Formula  Symmetry  Case  Method  Root-mean-square displacement of Pd along one axis at 298 K by r2SCAN [Å]
CaPd4Ge2  P42/mnm  element: Pd  r2SCAN, harmonic  0.087
Pd3SnH  Pm-3m  element: Pd  r2SCAN, harmonic  0.101